Calculated properties

ZnSnF₆(011̄2) on hexagonal GaN(112̄0) | r2SCAN+rVV10 with HSE06 band edges | valence offset (film less substrate) -2.51 eV | conduction offset (film less substrate) 0.619 eV